MoSeTe, isolated sheet, uniaxial ε = +3% along the shortest lattice translation
functional: LAK
remark: doubtful
ionization potential: 4.81 eV

Bi₂InSbTe₆, isolated sheet, under an in-plane biaxial strain of +1%
functional: PBE
remark: doubtful
ionization potential: 5.30 eV

Sb2OS2, sheet, +2.4% uniaxial strain in its plane, at right angles to a shortest lattice vector
functional: PBEsol
ionization potential: 5.39 eV

MoS2, sheet, +1% biaxial strain in its plane
functional: HSE06
ionization potential: 6.36 eV

MnBi₂S₄, isolated sheet, under an in-plane biaxial strain of +0.5%
functional: AM05
ionization potential: 5.43 eV

In2SeS, sheet
functional: PBE
remark: doubtful
ionization potential: 6.23 eV

hafnium(IV) sulfide, isolated sheet
functional: r2SCAN
ionization potential: 6.73 eV

InGaSSe, isolated sheet
functional: PBE+D4
ionization potential: 5.75 eV